r²SCAN+rVV10 predicts that a surface O atom (bonded to 3 Mo, and to Si of the adsorbate; 0.2 Å above the adsorbate-free surface's top heavy atom) beside the adsorbed product of the step SiH3(NiPr2) → SiH3* + NiPr2* on Mo(110)-(2×1) with 0.5 ML of O in threefold hollow sites (coverage 0.89 per nm²) (remark: the product may have lower forms) has a shortest bond length O-Mo of 2.13 Å, a longest bond length O-Mo of 2.25 Å and a bond length O-Si (to the adsorbate) of 1.67 Å.